formula	space group	case	method	remark	result
amorphous Al2O3 (OH density 7.2 nm⁻²) bearing the surface product of Mo(C6H6)2 → Mo(C6H6)* + C6H6	-	reaction Mo(C6H6)* + H2 → Mo(H2)* + C6H6 (with the co-reactant's H-H bond parted), 1.11 nm² supercell	HSE06-D3(BJ)//r2SCAN+rVV10	not checked against measurements; one patch of a glass that a learned potential made; the precursor's own reaction is doubtful; the slab has a lower form	net reaction energy with reactants and products at infinite separation 1.00 eV
a-InGaZnO4	-	Zn atom (neighbours O at 1.90, 1.91, 1.99 and 2.03 Å; nearest metal Zn at 2.86 Å; 4.37 Å from the defect) at an O vacancy holding two H (charge +1; as two H on metals; the missing O was bonded to 3 In and 1 Zn; nearest metals Zn at 1.7 Å, In at 2.3 Å, In at 2.3 Å, In at 2.5 Å and Zn at 3.0 Å)	LAK on r2SCAN geometries	a learned potential made the glass; the structure isn't a minimum in HSE06; this form is never the stable one in HSE06	integrated s spin density within the atom's PAW sphere 0.001 electrons; p contribution to the atom's net spin in its projector augmented-wave (PAW) sphere 0.003 electrons; d contribution to the atomic spin moment inside the PAW sphere 0.004 electrons
freestanding (-111)-oriented monoclinic HfO2 (P21/c) thin film with a thickness of 6 cation layers	-	bare, defects per 44 Å²: 1 Be on Hf and 1 V_O, dopant position: cation layer 2 (surface = 1)	r2SCAN+rVV10	not checked against measurements; the k-mesh can miss a band edge	E_vac − E_VBM at the surface closest to the dopants 6.82 eV; ionization potential on the side away from the dopants 6.84 eV; surface electron affinity on the side of the slab closer to the dopants 2.84 eV; EA (far face) 2.85 eV; calculated band gap Eg (counting any surface states) 3.99 eV
Σ53 (6-41)[11-2] symmetric tilt grain boundary in bcc Mo	-	-	r2SCAN + Landauer transport	this method missed its lab check; may not be converged	specific resistance 0.795 fΩ m²; mean electron reflection probability 48.6 %; Landauer conductance divided by cross-sectional area 0.6112 ×10¹⁵ S/m²
clean ruthenium (0001) surface	-	reaction HfCp(NMe2)3 → C11H22HfN3* + H* (by C-H scission; HfCp(NMe2)3 = (cyclopentadienyl)tris(dimethylamido)hafnium) at a full inhibitor layer of butylphosphonic acid (bound by BuPO3H2 → PC4H10O3* + ½ H2; 5.7 per nm²), 1.57 nm² slab cell, gas phase at 10 Pa	transition-state theory on r2SCAN+rVV10	not checked against measurements; a surface atom is drawn up, over an unknown barrier; from a constrained structure, not a true saddle; the final products' energy is unknown; the reference layer relaxed to a lower form; with estimated vibrations	log10 of the net rate per site in s⁻¹ at 150 °C, ignoring competing reactions -100.1; log10 of the net rate per site in s⁻¹ at 250 °C, ignoring competing reactions -82.3; log10 of the net rate per site in s⁻¹ at 350 °C, ignoring competing reactions -70.2
gas-phase reaction GeH3 → GeH2 + H	-	-	a collision-limit estimate on CCSD(T)//PBE0-D3(BJ)	not checked against measurements	common logarithm of an upper bound on the high-pressure-limit rate constant in s⁻¹ at 200 °C -10.3; common logarithm of an upper bound on the high-pressure-limit rate constant in s⁻¹ at 300 °C -5.7; common logarithm of an upper bound on the high-pressure-limit rate constant in s⁻¹ at 400 °C -2.4
amorphous In-Ga-O with In:Ga = 3:1	-	Ga atom (bonded to 5 O; 2.67 Å from the defect) at interstitial H (charge +1; as a hydroxyl; nearest metals In at 2.4 Å, Ga at 2.7 Å, In at 2.7 Å, In at 2.8 Å and In at 2.9 Å)	r2SCAN	not checked against measurements; a learned potential made the glass; without the cell's charged background, about 0.2 eV higher per unit of positive charge; with the core hole its sign may differ	initial-state contribution to the Ga 1s binding energy shift from the average over Ga atoms in the defect-free film 0.05 eV; initial-state contribution to the Ga 1s binding energy shift, referenced to the same atom with no defect present 0.12 eV
bare NiAl(110)	-	surface Al atom (bonded to 6 Ni and 2 Al, and to C of the adsorbate; 0.2 Å above the adsorbate-free surface's top heavy atom) beside intact adsorbed CF3, coverage 1.08 per nm²	r2SCAN ΔSCF on r2SCAN+rVV10 geometries	its lab check passed, but had no case like this; its calibration, in a metal, may not carry over; at best metastable, as a reacted form is lower	EB(Al 2p3/2) (EF = 0, calibrated to one experimental line) 72.25 eV
[TiO(C3H2O4)(H2O)3](aq) + C3H4O4(aq) = [Ti(C3H3O4)2(OH)2(H2O)](aq) + H2O	-	ligand, in any protonation state: malonate	ωB97M-V/C-PCM//B3LYP-D4 with no outer waters	not checked against measurements, and ωB97M-V/SMD's mean absolute error on binding constants is 8.1 log units	logarithm of the equilibrium constant (log_10 K) at 25 °C 3.0
methylated amorphous SiO2 with 2.8 Si-CH3/nm² and 1.4 OH/nm² (model of SiOCH)	-	reaction PH2(tBu) → C4H10P* + H* (by P-H scission, with the H going to the surface's O, opening one of the surface's Si-O bonds; PH2(tBu) = (tert-butyl)phosphine), 1.45 nm² slab cell, gas phase at 10 Pa	transition-state theory on HSE06-D3(BJ)//r2SCAN+rVV10	r2SCAN+rVV10 missed its lab check on sticking probabilities; one patch of a glass that a learned potential made; the slab may have a lower form; with estimated vibrations	decadic logarithm of the rate coefficient in s⁻¹ for reaction out of the adsorbed state at 250 °C -17.7
Sb(OH)2(H2O)2⁺ (aq)	-	singlet, see-saw structure	ωB97M-V/SMD//B3LYP-D4 with no outer waters	-	lowest Wiberg index between antimony and a hydroxo ligand 0.74; maximum Sb–OH Wiberg bond index 0.75; WBI_min(Sb–OH2) 0.27; highest WBI among the Sb–H2O bonds 0.30
amorphous In-Ga-O with In:Ga = 1:1	-	Ga atom (neighbours O at 1.87, 1.87 and 1.89 Å; H at 1.56 Å; nearest metal Ga at 3.18 Å; 1.56 Å from the defect) at interstitial H (charge -1; as H on metal; nearest metals Ga at 1.6 Å, Ga at 2.5 Å, Ga at 2.5 Å, In at 2.9 Å and Ga at 3.2 Å)	HSE06 ΔSCF on r2SCAN geometries	not checked against measurements; a learned potential made the glass; usually not the lowest form at this charge; without the cell's charged background, about 0.2 eV higher per unit of positive charge	core-electron binding energy shift ΔCEBE of Ga 2p from the Ga mean in the defect-free film -0.26 eV
Si-terminated CoSi2(111) with an adlayer of H atoms	-	surface cell area 1.12 nm²	RPBE//rev-vdW-DF2	not checked against measurements; lies above a mixture of thinner and denser layers in rev-vdW-DF2	mean energy of formation per adsorbate from H2(g) at 8.1 per nm² -0.18 eV
the reaction Rh(PF3)2* → Rh(PF3)* + PF3* on Si-terminated MnP-type RhSi(011) (axes b < a < c)	-	-	RPBE//rev-vdW-DF2	this method puts whole depositions too far uphill	reaction energy with each species adsorbed separately 0.50 eV
SrAg2Ge2	#139	single-crystalline, (101) top surface, in-plane current with I ⟂ [010], specularity parameter p = 0 at all surfaces	r2SCAN + a Boltzmann size-effect model	not checked against measurements; its bulk resistivity comes from a calculation that missed its lab check	resistivity of a 5 nm wide square wire at 295 K 32.4 uOhm cm; resistivity of a 10 nm wide square wire at 295 K 21.3 uOhm cm; resistivity of a 20 nm wide square wire at 295 K 15.6 uOhm cm
gas-phase ion-pair formation e⁻ + CuCp(OH2) → Cu(OH2)⁺ + Cp⁻ + e⁻	-	-	PBE0-D3(BJ)//ωB97X-D3(BJ)	not checked against measurements	0 K thermochemical limit for the reaction 7.45 eV
reaction AlH3(N(CH3)3)* → AlH2(N(CH3)3)* + H* on Al-terminated RuAl(100) precovered with 2.5 acac per nm²	-	1.61 nm² cell, acac: acetylacetonate	harmonic transition-state theory on r2SCAN+rVV10//rev-vdW-DF2	the same calculation in rev-vdW-DF2 missed its lab check on clean surfaces' barriers; may be too fast, as any rise to the separated fragments isn't counted	log10 of the rate constant of the forward reaction in s⁻¹ at 200 °C 3.4; log10 of the rate constant of the forward reaction in s⁻¹ at 300 °C 5.1; log10 of the rate constant of the forward reaction in s⁻¹ at 400 °C 6.3; base-10 logarithm of the reaction probability per incident gas molecule at 300 °C, if not blocked by the layer 0.0
gas-phase reaction ZnCpMe → ZnMe + Cp	-	-	PBE0-D3(BJ)	-	shortest Zn-C bond length to the leaving ligand in the reactant 2.253 Å; maximum Zn-C distance to the leaving ligand in the reactant 2.261 Å; summed Wiberg-Mayer bond order to the departing ligand 0.40; Σq_Bader over the atoms of the leaving ligand, reactant state -0.53 e; vertical electronic dissociation energy (unrelaxed fragments) 327 kJ mol⁻¹
second transition state in the aqueous cleavage of the Si-O bond of Si(OH)3-OAl(OH)2(H2O) (a cluster model of a silicate of Al) by HF	-	3 further explicit waters, etchant at 1 mol/L, associative path; at this point: 2 H transfers	B3LYP-D4/C-PCM	-	Si–O distance to the leaving group 1.631 Å; imaginary frequency (absolute value) 562 1/cm
gaseous YI3	-	name: yttrium triiodide	CCSD(T)//ωB97X-D3(BJ)	not checked against measurements; probably a little low, as the bonds to iodine come out too short	VEA 1.63 eV; vertical detachment energy of the anion 1.82 eV
W adatom on free-standing O-doped 1H-WS2 monolayer (one upper-face S replaced by O)	-	-	HSE06+rVV10 on r2SCAN+rVV10 geometries	not checked against measurements; a trap on the path costs more to leave; from below, a trap on the path costs more to leave; assumes that the spin changes freely	Ea for penetration of the sheet from above, from the landing site 2.10 eV; penetration barrier from below, relative to the landing site 1.46 eV
gas-phase addition MoO2(acac)2 + NH3 → MoO(acac)2(NH2)(OH)	-	acac: acetylacetonate	ωB97M-V//ωB97X-D3(BJ)	not checked against measurements	molar reaction enthalpy ΔrH at T = 298 K 68.9 kJ mol⁻¹; Gibbs free energy of the products relative to the reactants at 100 °C and 1 bar 127.1 kJ mol⁻¹; Gibbs free energy of the products relative to the reactants at 200 °C and 1 bar 142.2 kJ mol⁻¹; Gibbs free energy of the products relative to the reactants at 300 °C and 1 bar 156.9 kJ mol⁻¹; Gibbs free energy of the products relative to the reactants at 400 °C and 1 bar 171.3 kJ mol⁻¹
Sc-substituted wurtzite AlN (33.3% cation-site substitution)	-	(0001) film, εxx = εyy = +2%, single SQS cell (Al32Sc16N48), single ferroelectric domain	r2SCAN+rVV10	not checked against measurements	piezoelectric charge constant d33,f of a clamped film, perpendicular to the film plane 20.30 pm/V
bare Cu(111) substrate	-	ordered monolayer of C6H6O (R-OH → RO* + ½ H2, R = phenyl), 4.55 × 10¹⁴ molecules/cm², 2 per cell	rev-vdW-DF2	not checked against measurements	average reaction energy per adsorbate (uncoated surface and gas as reference, negative = favourable) -0.55 eV; areal reaction energy ΔE/A (uncoated surface and gas as reference, ΔE < 0 favorable) -2.5 eV/nm²; substrate workfunction (WF) before SAM deposition 5.07 eV